Relaxed structures from a DFT study of interstitial H near the interface of amorphous Al2O3 on ZnO(11-20)

They can include metastable forms and reference structures, such as a clean host or a free molecule. Learned potentials proposed many of the starting structures, and made any amorphous part.

A periodic cell (Al100O278Zn128), relaxed in HSE06:
506
Lattice="11.2082 10.4233 0 -11.2082 10.4233 0 0 0 24.4161" pbc="T T T"
Zn -3.68 13.135 0.245
Zn 7.528 13.135 0.245
O -7.264 7.173 0.497
O 3.944 7.173 0.497
O -1.538 1.75 0.575
Zn 3.836 5.168 0.6
O -3.655 10.052 0.575
O 7.554 10.052 0.575
Zn -1.66 10.215 0.577
Zn 9.548 10.215 0.577
O -1.538 12.174 0.575
Zn 3.836 15.591 0.6
O -3.654 4.612 0.713
O 1.863 4.64 0.737
O -3.654 15.035 0.713
O 1.863 15.063 0.737
Zn 1.857 2.634 0.774
O -1.737 7.296 0.817
Zn -3.581 7.933 0.797
Zn 1.993 7.927 0.763
Zn 7.627 7.933 0.797
O -9.208 9.825 0.814
O 2 9.825 0.814
O -7.43 12.517 0.826
O 3.779 12.517 0.826
Zn 1.857 13.057 0.774
O -1.737 17.719 0.817
Zn 1.993 18.35 0.763
Zn -1.897 5.259 0.909
Zn -7.463 10.506 0.91
Zn 3.745 10.506 0.91
Zn -1.897 15.683 0.909
Zn -6.381 7.821 2.249
Zn 4.827 7.821 2.249
O -4.492 12.514 2.198
O 6.716 12.514 2.198
Zn -0.863 2.535 2.252
O 4.726 4.661 2.278
Zn -4.57 5.213 2.259
O -4.525 7.216 2.343
O 6.683 7.216 2.343
O -6.341 9.812 2.326
O -0.829 9.788 2.333
O 4.868 9.812 2.326
O 10.379 9.788 2.333
Zn -4.484 10.56 2.289
Zn 6.725 10.56 2.289
Zn -0.863 12.959 2.252
O 4.726 15.084 2.278
Zn -4.57 15.636 2.259
O 1.04 1.986 2.38
O -0.806 4.538 2.357
O 1.121 7.195 2.422
Zn -0.735 7.83 2.415
Zn -10.176 10.417 2.351
Zn 1.032 10.417 2.351
O 1.04 12.41 2.38
Zn -6.335 13.114 2.383
Zn 4.873 13.114 2.383
O -0.806 14.961 2.357
O 1.121 17.618 2.422
Zn -0.735 18.254 2.415
Zn 1.032 5.24 2.457
Zn 1.032 15.664 2.457
O -1.731 1.976 3.928
O -3.623 4.607 3.923
O -7.297 7.22 3.901
O 3.911 7.22 3.901
O -3.598 9.805 3.893
O 7.61 9.805 3.893
O -7.304 12.405 3.944
O -1.731 12.399 3.928
O 3.904 12.405 3.944
Zn -3.595 13.055 3.858
Zn 7.613 13.055 3.858
O -3.623 15.031 3.923
Zn 2.024 2.585 3.981
O 2.019 4.569 3.998
Zn -1.748 5.18 3.99
Zn 3.871 5.24 3.95
O -1.718 7.166 3.989
Zn -3.587 7.817 3.961
Zn 2.043 7.847 4.018
Zn 7.621 7.817 3.961
O -9.183 9.82 3.984
O 2.025 9.82 3.984
Zn -7.305 10.417 3.955
Zn -1.729 10.419 3.958
Zn 3.903 10.417 3.955
Zn 9.479 10.419 3.958
Zn 2.024 13.008 3.981
O 2.019 14.992 3.998
Zn -1.748 15.604 3.99
Zn 3.871 15.663 3.95
O -1.718 17.589 3.989
Zn 2.043 18.271 4.018
Zn -4.496 10.41 5.543
Zn 6.712 10.41 5.543
O -4.494 12.393 5.517
O 6.714 12.393 5.517
O 1.096 1.963 5.605
Zn -0.779 2.573 5.55
O -0.779 4.555 5.587
O 4.816 4.58 5.555
Zn -4.518 5.2 5.554
Zn 1.087 5.186 5.625
O -4.504 7.182 5.59
O 1.105 7.17 5.62
O 6.704 7.182 5.59
Zn -6.37 7.804 5.552
Zn -0.772 7.79 5.597
Zn 4.838 7.804 5.552
O -6.367 9.782 5.559
O -0.783 9.773 5.576
O 4.841 9.782 5.559
O 10.425 9.773 5.576
Zn -10.123 10.406 5.603
Zn 1.085 10.406 5.603
O 1.096 12.386 5.605
Zn -6.364 13.019 5.564
Zn -0.779 12.997 5.55
Zn 4.845 13.019 5.564
O -0.779 14.978 5.587
O 4.816 15.004 5.555
Zn -4.518 15.624 5.554
Zn 1.087 15.61 5.625
O 1.105 17.593 5.62
Zn -0.772 18.213 5.597
Zn -3.549 12.981 7.144
Zn 7.659 12.981 7.144
O -1.679 1.93 7.191
Zn 2.046 2.568 7.224
O -3.567 4.54 7.151
O 2.034 4.549 7.229
Zn -1.695 5.154 7.229
Zn 3.899 5.179 7.195
O -1.692 7.139 7.216
O -7.292 7.16 7.181
O 3.916 7.16 7.181
Zn -3.559 7.777 7.212
Zn 2.043 7.78 7.242
Zn 7.649 7.777 7.212
O -9.172 9.761 7.206
O -3.56 9.755 7.154
O 2.036 9.761 7.206
O 7.648 9.755 7.154
Zn -7.302 10.39 7.177
Zn -1.691 10.37 7.23
Zn 3.906 10.39 7.177
Zn 9.517 10.37 7.23
O -7.288 12.373 7.179
O -1.679 12.353 7.191
O 3.92 12.373 7.179
Zn 2.046 12.991 7.224
O -3.567 14.963 7.151
O 2.034 14.972 7.229
Zn -1.695 15.578 7.229
Zn 3.899 15.602 7.195
O -1.692 17.562 7.216
Zn 2.043 18.203 7.242
Zn -0.734 2.518 8.814
O -0.754 4.501 8.838
O 4.841 4.54 8.811
Zn -4.494 5.155 8.767
Zn -0.738 7.747 8.822
Zn -6.348 7.769 8.802
Zn 4.861 7.769 8.802
O -6.35 9.746 8.774
O 4.858 9.745 8.774
Zn -10.102 10.374 8.833
Zn -4.473 10.351 8.797
Zn 1.107 10.374 8.833
Zn 6.736 10.352 8.797
O -4.455 12.336 8.783
O 6.753 12.336 8.783
Zn -0.734 12.942 8.814
Zn -6.32 12.98 8.783
Zn 4.888 12.98 8.783
O -0.754 14.924 8.838
O 4.841 14.963 8.811
Zn -4.494 15.578 8.767
Zn -0.738 18.17 8.822
O 1.149 1.934 8.868
Zn 1.113 5.132 8.873
O -4.478 7.135 8.855
O 1.133 7.12 8.875
O 6.731 7.135 8.855
O -0.754 9.726 8.851
O 10.454 9.726 8.851
O 1.15 12.358 8.868
Zn 1.113 15.555 8.873
O 1.133 17.543 8.875
O -3.545 4.486 10.333
O -3.545 14.91 10.333
O -1.621 1.829 10.445
Zn 3.915 5.135 10.441
O -7.25 7.117 10.43
O -1.65 7.067 10.427
O 3.958 7.117 10.43
O -9.161 9.711 10.41
O -3.515 9.679 10.369
O 2.047 9.711 10.41
O 7.694 9.679 10.369
Zn -7.306 10.37 10.377
Zn 3.903 10.37 10.377
O -1.621 12.253 10.445
O -7.219 12.357 10.405
O 3.989 12.357 10.405
Zn -3.482 12.928 10.379
Zn 7.726 12.928 10.379
Zn 3.915 15.559 10.441
O -1.65 17.49 10.427
Zn 2.116 2.536 10.491
O 2.043 4.53 10.497
Zn -1.668 5.072 10.497
Zn -3.515 7.712 10.47
Zn 2.089 7.746 10.471
Zn 7.693 7.712 10.47
Zn 2.116 12.959 10.491
O 2.043 14.954 10.497
Zn -1.668 15.495 10.497
Zn 2.089 18.169 10.471
Zn -1.637 10.255 10.555
Zn 9.571 10.255 10.555
O -6.283 9.727 11.933
O 4.925 9.727 11.933
Zn -0.578 2.365 12.023
Zn -4.405 5.077 12.013
O -4.411 12.254 12.048
O 6.797 12.254 12.048
Zn -0.578 12.788 12.023
Zn -4.405 15.5 12.013
O -0.684 4.342 12.083
Zn -0.746 7.607 12.088
Zn -6.334 7.734 12.072
Zn 4.874 7.734 12.072
Zn -4.394 10.222 12.072
Zn 6.814 10.222 12.072
Zn -6.32 12.912 12.08
Zn 4.888 12.912 12.08
O -0.684 14.766 12.083
O -6.312 14.936 12.095
O 4.896 14.936 12.095
Zn -0.746 18.031 12.088
O 1.306 1.785 12.15
Zn 1.156 5.085 12.23
O -4.475 7.062 12.242
O 6.733 7.062 12.242
O 1.22 7.151 12.241
O -0.688 9.591 12.213
Zn -10.009 10.234 12.154
Zn 1.199 10.234 12.154
O 1.306 12.208 12.15
Zn 1.157 15.508 12.23
O 1.22 17.574 12.241
O -0.688 20.015 12.213
O -3.194 4.121 13.134
O -3.194 14.545 13.134
O -1.985 6.499 13.207
O -3.137 9.25 13.19
O 8.071 9.25 13.19
O -8.542 9.401 13.218
O 2.666 9.401 13.218
O -1.985 16.922 13.207
O 2.466 4.166 13.399
O 3.75 6.775 13.41
O -7.479 12.021 13.382
O -1.905 11.952 13.423
O 3.729 12.021 13.382
O 9.304 11.952 13.423
Al -3.448 12.866 13.436
Al 7.761 12.866 13.436
O 2.466 14.589 13.399
O 3.75 17.198 13.41
Al -7.056 10.316 13.512
Al 4.152 10.316 13.512
Al -1.547 4.814 13.649
Al 4.001 5.02 13.603
Al -3.35 7.552 13.586
Al 7.858 7.552 13.586
Al 2.287 7.751 13.587
Al -1.547 15.237 13.649
Al 4.001 15.443 13.603
Al 2.287 18.174 13.587
Al 2.179 2.391 13.761
Al 2.179 12.814 13.761
Al -1.622 9.935 13.909
Al 9.586 9.935 13.909
O 0.57 2.867 14.365
O 0.21 5.541 14.352
O 0.57 13.29 14.365
O 0.21 15.964 14.352
O -5.68 9.982 14.472
O 5.528 9.982 14.472
O -0.119 0.258 14.614
O -0.119 10.682 14.614
Al -0.818 1.945 14.85
O -1.276 8.332 14.838
O -4.421 12.422 14.824
Al -0.818 12.368 14.85
O 6.787 12.422 14.824
O -1.276 18.755 14.838
O -6.293 14.635 14.859
O 4.915 14.635 14.859
O -1.69 3.702 15.081
O 1.354 8.116 15.091
O -1.69 14.125 15.081
O 1.354 18.539 15.091
Al -0.069 7.064 15.154
Al -0.069 17.487 15.154
Al 1.279 4.342 15.297
O -3.691 7.317 15.333
O 7.517 7.317 15.333
Al 1.28 14.765 15.297
Al -4.423 10.691 15.388
Al 6.785 10.691 15.388
O -2.661 10.384 15.518
O 8.547 10.384 15.518
O 2.741 5.546 15.702
Al -10.228 9.853 15.712
Al 0.98 9.853 15.712
O -8.797 10.794 15.727
O 2.411 10.794 15.727
O 2.741 15.97 15.702
O 2.512 2.985 15.779
O 2.512 13.408 15.779
Al -5.06 13.64 15.954
Al 6.149 13.64 15.954
Al 3.777 4.15 16.259
O -4.351 4.852 16.258
O -6.233 7.702 16.334
O 4.975 7.702 16.334
Al -2.239 7.801 16.275
Al 3.777 14.573 16.259
O -4.351 15.276 16.258
Al -2.239 18.225 16.275
Al -4.902 6.524 16.432
Al 6.306 6.524 16.432
O -1.078 1.822 16.61
O -0.915 6.654 16.641
O -1.078 12.246 16.61
O -0.915 17.077 16.641
Al -1.237 3.579 16.782
Al -1.237 14.002 16.782
O 0.358 4.372 16.871
Al -8.054 11.932 16.859
Al 3.154 11.932 16.859
O -6.564 13.109 16.937
O 4.644 13.109 16.937
O 0.358 14.795 16.871
Al 3.439 6.739 16.979
Al 3.439 17.162 16.979
O -4.875 10.497 17.072
O 6.334 10.497 17.072
Al -1.761 10.612 17.083
Al 9.447 10.612 17.083
O -0.126 9.735 17.208
O -0.126 20.158 17.208
O -3.943 13.168 17.356
O 7.265 13.168 17.356
O 4.535 5.367 17.474
O 4.535 15.791 17.474
Al -6.189 9.126 17.615
Al 5.019 9.126 17.615
O 1.723 6.815 17.722
O -2.508 8.791 17.682
O 8.7 8.79 17.682
O 1.723 17.238 17.722
O -7.276 10.493 17.844
O 3.932 10.493 17.844
Al -3.791 4.567 17.915
Al -3.791 14.991 17.915
Al 0.179 5.91 17.979
O -4.011 6.576 18.003
Al 0.179 16.333 17.979
O -4.011 16.999 18.003
O -2.024 4.429 18.143
O -2.024 14.852 18.143
Al -4.185 11.682 18.227
Al 7.023 11.682 18.227
O -7.35 7.904 18.396
O 3.859 7.904 18.396
O -9.057 12.034 18.442
O 2.151 12.034 18.442
O -2.534 11.16 18.618
O 8.674 11.16 18.618
O 2.769 4.161 18.885
Al -3.63 8.083 18.867
Al 7.578 8.083 18.867
Al -0.115 9.039 18.858
O 2.769 14.584 18.885
Al -0.115 19.462 18.858
Al 4.496 4.487 19.034
Al 4.496 14.91 19.034
Al 1.319 3.058 19.116
O -0.522 7.316 19.123
Al 2.344 7.661 19.137
O -5.076 9.095 19.135
O 6.132 9.095 19.135
Al 1.32 13.481 19.116
O -0.522 17.739 19.123
Al 2.344 18.084 19.137
Al -8.38 10.566 19.184
Al 2.828 10.566 19.184
O -4.956 14.592 19.231
O 6.252 14.592 19.231
O -9.585 9.254 19.297
O 1.623 9.254 19.297
O -0.345 2.394 19.368
O 0.377 4.755 19.399
O -0.345 12.817 19.368
O 0.377 15.179 19.399
Al -1.246 3.954 19.734
Al -1.246 14.377 19.734
O -4.921 11.896 19.913
O 6.287 11.896 19.913
Al -1.526 11.692 20.08
Al 9.682 11.692 20.08
O -0.825 9.957 20.194
O 10.383 9.957 20.194
O -2.568 2.781 20.303
O -2.568 13.204 20.303
Al -5.488 10.254 20.431
Al 5.72 10.254 20.431
O 2.178 6.651 20.481
O -3.061 7.73 20.489
O 8.147 7.73 20.489
Al -4.241 13.555 20.508
Al 6.968 13.555 20.508
O 2.178 17.075 20.481
Al -1.414 6.963 20.636
O -7.292 10.309 20.641
O 3.917 10.309 20.641
Al -1.414 17.386 20.636
Al 2.327 4.816 20.671
Al 2.327 15.24 20.671
O 4.19 4.737 20.778
O 4.19 15.16 20.778
O 1.76 3.055 20.885
O -1.742 5.236 20.891
O 1.76 13.479 20.885
O -1.742 15.659 20.891
O -4.334 4.373 21.797
O -0.181 7.626 21.761
O -4.573 9.65 21.819
O 6.636 9.65 21.819
O -4.334 14.797 21.797
O -0.181 18.049 21.761
O -1.069 1.187 21.965
Al -0.331 9.947 21.952
O -9.824 10.59 22.02
O 1.384 10.59 22.02
O -1.069 11.61 21.965
Al -0.331 20.37 21.952
Al 5.286 5.078 22.094
O -5.751 6.837 22.136
O 5.457 6.837 22.136
Al 1.602 7.107 22.131
Al -4.112 7.782 22.098
Al 7.097 7.782 22.098
Al 5.286 15.501 22.094
Al 1.602 17.531 22.131
Al 1.648 1.968 22.202
Al 1.648 12.391 22.202
Al -8.067 10.116 22.319
Al 3.142 10.116 22.319
O 1.835 5.291 22.363
O 1.835 15.714 22.363
Al -2.561 4.945 22.484
O -8.272 8.28 22.517
O 2.936 8.28 22.517
Al -2.561 15.368 22.484
O -7.904 11.998 22.706
O 3.304 11.998 22.706
O -2.736 6.787 22.77
O -2.736 17.211 22.77
O -2.415 3.315 23.105
O -2.415 13.739 23.105
Al -1.086 2.277 23.364
Al -6.631 7.926 23.389
Al 4.577 7.926 23.389
O -1.042 9.23 23.425
Al -1.086 12.7 23.364
O -1.042 19.653 23.425
O 0.679 2.745 23.499
Al -0.985 7.37 23.533
O 0.679 13.168 23.499
O -6.579 14.59 23.489
O 4.63 14.59 23.489
Al -0.985 17.794 23.533
O -0.897 5.334 23.58
O -6.692 9.811 23.556
O 4.516 9.811 23.556
Al -4.849 10.161 23.587
Al 6.359 10.161 23.587
O -5.084 11.995 23.622
O 6.124 11.995 23.622
O -0.897 15.757 23.58
Al -6.652 12.815 23.656
Al 4.556 12.815 23.656
Al 0.85 5.125 23.768
O -4.82 8.251 23.784
O 6.388 8.251 23.784
Al 0.85 15.548 23.768
O 0.877 7.01 23.901
O 0.877 17.434 23.901
